First-principles data

Si(100)-2×1 passivated with one OH/H pair per dimer, OH aligned along one side of the row, after OH-to-Cl exchange at 3.4 nm⁻², recoil ejection of SiCl from the surface, COM kick to SiCl along the outward normal, 3 Si-Si bonds to slab, group's Si at depth 1.95 Å from topmost atom, A_cell = 1.18 nm², T = 0 K by RPBE on r2SCAN geometries (remark: the same calculation in r2SCAN missed its lab check on differences between elements' cohesive energies) -> frozen-geometry removal energy E_rem of neutral SiCl 5.49 eV
(100)-oriented Si0.5Ge0.5 (2×1 reconstruction, starting termination of one H per dimer atom, subsequent HF uptake of 0.8 nm⁻²), recoil ejection of SiHF from the surface, COM kick to SiHF along the outward normal, 2 Si-Si bonds to slab, group's Si at depth 1.47 Å from topmost atom, A_cell = 1.22 nm², T = 0 K by r²SCAN (remark: not checked against measurements) -> frozen-geometry removal energy E_rem of neutral SiHF 4.54 eV
amorphous HfO2 with 6.7 OH per nm², then modified (OH replaced by F: 0.8 per nm²), recoil ejection of F from the surface, outermost F atom with 1 F-Hf bond to the surface, recoil along the outward surface normal, 1.19 nm² cell, 0 K by PBEsol on r2SCAN geometries (remark: not checked against measurements; a learned potential made the glass) -> rigid dissociation energy for loss of neutral F (no atoms relaxed) 7.65 eV